| Compound | Space group | System | Theory | Remark | Result |
|---|---|---|---|---|---|
| trigonal NiAl₂ | No. 164 | biaxially strained by +0.5% in the (0001) plane | MS2 | doubtful | mean Fermi velocity 5.849 10⁵ m/s |
| tetragonal FeIr₃PtNi₃ | No. 115 | - | DFT (PBEsol) | - | theoretical band gap 0.00 eV |
| trigonal InGa₂PBi₂ | No. 156 | - | PET-OMat-S (machine-learned potential) | without LO-TO splitting | highest zone-center phonon 302 cm-1 |
| WVN2 | Imm2 | - | revPBE | doubtful: it includes the strain energy of another functional's geometry | formation energy -0.57 eV/atom |
| AgBF4 | Cmcm | - | GW (G0W0 from PBE) | - | theoretical band gap 7.06 eV |
| cubic ThFe₂ | No. 227 | - | DFT (PBEsol) | - | density of states within about 0.2 eV of the Fermi level 1.333 states/eV per atom; spin polarisation near the Fermi level -52.95 %; largest spin moment on one atom 1.664 μB |
| AgNi2Al | F-43m | at 6 GPa | LAK | - | density of states within about 0.2 eV of the Fermi level 0.572 states/eV per atom; mean Fermi velocity 5.739 10⁵ m/s |
| orthorhombic YScNi₂Ga₁₀ | No. 47 | sheared by +3% between the [100] and [001] axes | DFT-LDA | - | theoretical band gap 0.00 eV |
| Hf2Cr3CN4 | R-3m | - | rSCAN | - | magnetic moment 0.86 μB/atom |
| orthorhombic AlCoPtNi | No. 47 | [001] axis strained by +2%, remaining dimensions unchanged | DFT-LDA | - | density of states within about 0.2 eV of the Fermi level 1.125 states/eV per atom; mean Fermi velocity 2.247 10⁵ m/s; spin polarisation near the Fermi level -53.90 %; largest spin moment on one atom 1.173 μB |
| orthorhombic YSc₄InN₆ | No. 38 | biaxially strained by +1.2% in the (001) plane | r2SCAN meta-GGA | - | volume 14.4 Å³/atom |
| PbSrSb4O12 | P-31m | - | vdW-DF-C09 | - | electron effective mass 0.38 m_e |